Zn2HfSr [P4/mmm], uniaxial strain ε = -2% along [001]; PBE; unit-cell parameter a: 3.505 Å; lattice constant c: 7.302 Å; crystal density: 7.347 g cm⁻³; average nearest-neighbor distance: 2.979 Å; minimum first-shell distance around Zn: 2.864 Å; maximum first-shell Zn–neighbour separation r_max: 2.873 Å
NbYO4 [Cmmm]; RPBE; electron band mass: 0.87 mₑ
K2NiF4-type Ca2SiO4 [I4/mmm]; MACE-MPA-0 (machine-learned potential); E_form: -3.03 eV atom⁻¹; vs observed: Ca2SiO4 (β, P21/c): formation enthalpy -543.7 kcal/mol (298 K)
B1 BaO; GW (G0W0@PBE); calculated smallest direct gap: 3.178 eV; vs observed: smallest direct gap 3.98 eV (NaCl type, single crystal, 2 K, direct gap at X point)
PbLi3 [Fm-3m]; PET-OMAD-S (machine-learned potential); compression modulus: 26 GPa
GaInY2O6 [R3], at a pressure of 8 GPa; WC (remark: doubtful); hole effective mass (harmonic mean over directions): 2.721 mₑ
W3Nb2 [Fmmm], under biaxial strain of -1.5% in the (001) plane; AM05; calculated band gap: 0.00 eV
Ge2ZrTiO8 [P-42m]; PBE; crystal density: 5.373 g cm⁻³; average nearest-neighbor distance: 1.883 Å; unit-cell parameter a: 4.799 Å; lattice constant c: 5.534 Å; ⟨d⟩ from the Ge site to its 8 NNs: 2.204 Å